First-principles data

Calculations on hafnium carbide (Hf3C2) in C2/m with r2SCAN yield a V/N of 14.9 A^3/atom.